Simulation summary

With r2SCAN+rVV10, we obtain for rock-salt tantalum monocarbide in Fm3̄m, No. 225 a formation energy from the elements of -0.72 eV per atom. Experimentally, it has a formation enthalpy of -144.8 kJ/mol (face-centred cubic).

Calculations on CrVMo₂O₆ in P1, No. 1 with r2SCAN+U yield an average volume per atom of 11.0 A^3/atom.